Compound & Symmetry & System & measured & Method & Remark & Result \\
\hline
B1 InSe & - & - & InSe (γ (3R), R3m): highest zone-centre phonon = 225 cm⁻¹ (single crystal, A1 nonpolar mode, Raman scattering) & LDA & without LO-TO splitting & top zone-centre optical mode 105 cm-1 \\
monoclinic CGe3Si6 & Cm & uniaxial strain ε = +1.5% along [001] & - & HSE06 & - & calculated lowest direct bandgap 0.967 eV; E(ε) − E(0) 2.741 meV atom⁻¹; uniaxial stress (+ tensile, − compressive) 3.114 GPa \\
YAg2GaS4 & I-4 & - & - & r2SCAN & - & directional harmonic mean hole mass ⟨1/m_h*⟩⁻¹ 1.992 m₀ \\
Ga5N3As2 & R3m & on the lattice of Ga5N3P2 & - & r²SCAN+SOC & - & electronic DOS in a window of about ±0.2 eV centered on the Fermi energy 0.047 states/eV per atom \\
rhombohedral B3InN3P & R3m & - & - & GFN1-xTB (tight binding) & - & cell volume per atom 10.1 Å3/atom \\
hexagonal Al3Ge2La3Rh & P-62m & - & - & HSE06 & - & E_form -0.92 eV per atom \\
BaCa2I5Br & Cm & - & - & r²SCAN+D4 & doubtful & directional harmonic mean hole mass ⟨1/m_h*⟩⁻¹ 1.525 m₀ \\
trigonal C3MoZr2 & P3m1 & - & - & MS2 & - & electronic DOS in a window of about ±0.2 eV centered on the Fermi energy 0.597 states/eV per atom \\
Mo2SSe2Te & R3m & +1.2% biaxial strain in the (0001) plane & - & rVV10 & - & calculated E_gap 0.21 eV \\
orthorhombic Cr2NbSi & Ama2 & fixed Ta2NbSi cell & - & PBEsol & doubtful & electronic DOS in a window of about ±0.2 eV centered on the Fermi energy 0.795 states/eV per atom; spin polarization around the Fermi energy 8.32 %; maximum local spin moment 1.178 μ_B \\
wurtzite MgTe & P6_3mc & uniaxial strain ε = -3% along [11-20] & unstrained MgTe (β, wurtzite, P63mc): band gap = 3.49 eV (direct) & LDA (VWN) & - & calculated E_gap 2.12 eV \\
monoclinic AsLi2PZn2 & Cm & - & - & MACE-MPA-0+D3(BJ) (machine-learned potential) & - & incompressibility 74 GPa \\
TaNi & P4/nmm & - & - & PBEsol & without LO-TO splitting & top zone-centre optical mode 226 cm-1 \\
orthorhombic Pb4S3Se2Sn & Imm2 & - & - & SevenNet-l3i5 (machine-learned potential) & - & lowest q = 0 optical phonon frequency ν_opt (minus sign if imaginary) -113.1 cm-1 \\
rhombohedral Al3AsBi4In2 & R3m & - & - & HISS & - & calculated E_gap 0.00 eV \\
hexagonal CdMg2O3 & P-6m2 & - & - & PBEsol & - & cell volume per atom 12.8 Å3/atom \\
orthorhombic Ag2O3 & Fdd2 & - & - & PET-OMAD-S (machine-learned potential) & - & average lattice thermal conductivity at 300 K 16.66 W/m-K; isotropic average of the lattice thermal conductivity tensor at 300 K in the absence of isotopic disorder 16.89 W/m-K \\
rhombohedral CdGaSSb & R3m & ε_biax = -2.4% in the (11-20) plane & - & MS-PBEl & - & E(ε) − E(0) 10.51 meV atom⁻¹; mean in-plane stress σ_∥ (positive = tensile) -2.577 GPa \\
Ga3SbN3As & P3m1 & - & - & AM05 & - & cell volume per atom 15.5 Å3/atom \\
orthorhombic F3PS & Pmn2_1 & under 1.5 GPa pressure & - & HSE06+D3 & - & cell volume per atom 17.1 Å3/atom \\
hexagonal IrMo & P-6m2 & - & - & r2SCAN & without LO-TO splitting & top zone-centre optical mode 192 cm-1 \\
monoclinic LiNa3O4Sr2 & Cm & ε_biax = -2% in the (100) plane & - & PBEsol & - & lowest q = 0 optical phonon frequency ν_opt (minus sign if imaginary) 96.69 cm-1; mean electronic dielectric constant ε_∞ 3.427; polarization-averaged long-wavelength refractive index 1.851 \\
tetragonal AgAlCu2 & P4/mmm & - & - & LDA & doubtful: it relaxed to a cell whose proportions differ from the given one's by over 8% & lowest q = 0 optical phonon frequency ν_opt (minus sign if imaginary) 100.8 cm-1 \\
orthorhombic Al4AuRhY2 & Amm2 & - & - & MS0 & - & E_form -0.88 eV per atom \\